Calculations on ordered PbSe0.5Te0.5 (#6) ((010) in-plane biaxial strain of +1.5%) with DFT (PBE) yield an electron effective mass of 0.20 m_e. With MS2, we obtain for SnSiGe2O8 (#12) (C2/m ordering, 33% unlike pairs) an electron effective mass of 0.25 m_e. Calculations on HfZrSi2O8 (C222) (on the lattice of HfZrTi2O8) with DFT (r2SCAN) (remark: doubtful) yield an electron effective mass of 1.46 m_e. Calculations on MgCdSnGeO6 (R3) with DFT (r2SCAN) yield an electron effective mass of 0.26 m_e. Calculations on PbTiO3 (lead(II) titanate) (#38) (lattice parameters set to BaTiO3 values) with DFT (PBEsol) yield an electron effective mass of 0.89 m_e. With revTPSS, we obtain for Li2TeO3 (lithium tellurite) (#35) an electron effective mass of 0.85 m_e. Calculations on a 2D sheet of WSSe (+1% in-plane biaxial strain) with DFT (r2SCAN) yield an electron effective mass of 0.30 m_e. Calculations on KLaTi2O6 (P4/mmm) (-1.5% biaxial strain in the (100) plane) with DFT (PBE) yield an electron effective mass of 0.56 m_e. With SCAN, we obtain for Ga2InYN4 (#82) an electron effective mass of 0.21 m_e. With PBE+rVV10L, we obtain for La2MgO4 (#139) an electron effective mass of 0.57 m_e. With DFT (PBEsol), we obtain for sinoite (disilicon dinitride oxide) ([100] axis strained uniaxially by +1.2%) an electron effective mass of 0.62 m_e. With GLLB-SC, we obtain for Ga2BP3 (Imm2) (at 20 GPa) (remark: doubtful) an electron effective mass of 0.31 m_e.